Calculated properties

## (1 1 0)-oriented orthorhombic Zn2HgS3 surface (space group Cmc21), 7.6 Å thick film
HSE06 hybrid DFT results
computed smallest direct gap: 2.829 eV

## (1 0 0)-oriented tetragonal SnGe7C2 surface (space group I-4m2), 7.4 Å thick film
DFT (PBEsol) results
remark: doubtful: a label or description may not fit the structure that was computed
density of states within about 0.2 eV of the Fermi level: 0.254 states/eV per atom

## InAsS (space group P21/m), Ge substituting for In, 1 in 8
DFT (PBEsol) results
lattice constant a: 3.978 Å
lattice constant b: 3.789 Å
lattice constant c: 8.464 Å
mean distance from the doped site to its 6 nearest neighbours: 2.680 Å
change in volume per atom: 0.038 %

## tetragonal Al3Pd2Co (space group P4/mmm), ruthenium incorporated on the cobalt sublattice, 1 of 4 replaced
r²SCAN+rVV10 results
density of states within about 0.4 eV of the Fermi level: 0.327 states/eV per atom
spin polarisation near the Fermi level: 3.99 %
largest spin moment on one atom: 0.885 μB

## 2H-TaSe2, lanthanum incorporated on the tantalum sublattice, 1 of 8 replaced
DFT-LDA results
remark: doubtful: the cells may differ in a second way, such as a distortion that only some of them made, so their differences needn't come from the stated change
density of states within about 0.4 eV of the Fermi level: 0.589 states/eV per atom

## TaMoIr2 (space group P4/mmm), Pt substituting for Ir, 1 in 16
MACE-MPA-0 (machine-learned potential) results
substitution energy: -0.24 eV

## (1 0 0)-oriented orthorhombic AlIn2Sb3 surface (space group Cmc21), 8.9 Å thick film
DFT (PBEsol) results
density of states within about 0.2 eV of the Fermi level: 0.421 states/eV per atom

## monoclinic In2Ag9Sr3 (space group C2/m), aluminum incorporated on the indium sublattice, 1 of 4 replaced
DFT-LDA results
density of states within about 0.4 eV of the Fermi level: 0.426 states/eV per atom

## monoclinic WTi2SeTe5 (space group Cm)
rVV10 results
computed band gap: 0.00 eV

## (11-20)-oriented trigonal Bi2Rb3Cs3 surface (space group P3m1), 16.1 Å thick film
DFT (PBEsol) results
remark: doubtful
work function: 2.21 eV

## trigonal ZnHgSe2 (space group P3m1), cadmium incorporated on the zinc sublattice (site 4 of 4), 1 of 12 replaced
SevenNet-l3i5 (machine-learned potential) results
substitution energy: 0.07 eV

## (1 0 0)-oriented tetragonal Ni3Rh4Ge surface (space group I4/mmm), 5.7 Å thick film
r2SCAN meta-GGA results
density of states within about 0.2 eV of the Fermi level: 1.002 states/eV per atom
spin polarisation near the Fermi level: -46.50 %
largest spin moment on one atom: 1.145 μB

## tetragonal Cu3Ag2 (space group I4/mmm)
vdW-DF-cx results
computed band gap: 0.00 eV

## trigonal Cu2AgCo2 (space group P3m1), lithium incorporated on the silver sublattice (site 2 of 2), doped with 25% lithium
HSE06 hybrid DFT results
density of states within about 0.4 eV of the Fermi level: 0.309 states/eV per atom
spin polarisation near the Fermi level: -26.43 %
net spin moment of the cell: 16.02 μB
largest spin moment on one atom: 2.184 μB

## rhombohedral Nb2TaC2 (space group R-3m)
r2SCAN meta-GGA results
lattice constant a: 3.152 Å
lattice constant c: 22.46 Å

## hexagonal Ni6ScP4 (space group P-6m2), neutral scandium on the nickel site (4-fold site), 33-atom supercell
DFT-LDA results
density of states within about 0.4 eV of the Fermi level: 0.521 states/eV per atom

## orthorhombic Cr3Mn5W4Ge2Si2 (space group Fmm2)
MACE-MPA-0 (machine-learned potential) results
transverse speed of sound in a polycrystal: 2.680 km/s
elastic Debye temperature: 381.4 K

## pyrite-type PdN2 (space group Pa-3)
r2SCAN meta-GGA results
computed gap between filled and empty levels: 0.027 eV

## hexagonal AuNb4SiC2 (space group P-6m2)
r2SCAN meta-GGA results
volume: 14.5 Å³ per atom

## RbAuSeS2 (space group C2/c)
DFT (PBEsol) results
remark: doubtful
hole mass (harmonic mean over directions): 0.705 m_e

## (11-20)-oriented hexagonal Y2RbCsSe4 surface (space group P-6m2), 4.2 Å thick film
mBEEF results
electron affinity: 2.18 eV

## tetragonal PtFeTa4 (space group P4/mcc)
EAM (force field) results
volume: 16.7 Å³ per atom

## orthorhombic GaCsP (space group Immm), neutral hydrogen interstitial, 30-atom supercell
r2SCAN meta-GGA results
density of states within about 0.4 eV of the Fermi level: 0.164 states/eV per atom

## orthorhombic SnCa2S3O (space group Pmc21)
DFT (PBEsol) results
volume: 19.9 Å³ per atom

## monoclinic Al5Ag6 (space group Cm), germanium incorporated on the aluminum sublattice (next to 4 Ag and 8 Al), 1 of 15 replaced
HSE06 hybrid DFT results
density of states within about 0.4 eV of the Fermi level: 0.272 states/eV per atom

## CuSc2S, (110) surface slab, roughly 10 angstroms thick, using the ordered phase's crystallographic axes, outermost scandium atoms replaced by aluminum
DFT (PBEsol) results
mean distance to the nearest neighbour: 2.466 Å
height between the outermost atoms: 9.407 Å
distance from a replaced site to the nearest atom of the rest of the film: 2.370 Å

## (1 0 0)-oriented monoclinic NiRh3B2 surface (space group C2/m), 10.9 Å thick film
N12 results
density of states within about 0.2 eV of the Fermi level: 0.918 states/eV per atom

## (10-10)-oriented hexagonal AlPt5 surface (space group P-62m), 8.3 Å thick film
DFT (PBEsol) results
density of states within about 0.2 eV of the Fermi level: 1.229 states/eV per atom

## monoclinic Cu3Pd7 (space group C2/m), neutral copper-site vacancy (next to 2 Cu and 10 Pd), 30-atom supercell
r2SCAN meta-GGA results
mean outward shift of the defect site's first shell of neighbours: -0.015 Å
largest shift of a host atom: 0.050 Å

## tetragonal AuNiPd2 (space group P4/mmm)
HSE06 hybrid DFT results
density of states within about 0.4 eV of the Fermi level: 0.361 states/eV per atom
spin polarisation near the Fermi level: -39.35 %
largest spin moment on one atom: 1.420 μB

## trigonal Cu2Ni5Co3 (space group P3m1)
DFT-LDA results
density of states within about 0.4 eV of the Fermi level: 1.196 states/eV per atom
spin polarisation near the Fermi level: -59.89 %
largest spin moment on one atom: 1.608 μB

## (0 1 0)-oriented orthorhombic Hg3SnSe4 surface (space group Pmn21), 15.0 Å thick film
DFT (PBEsol) results
computed smallest direct gap: 0.686 eV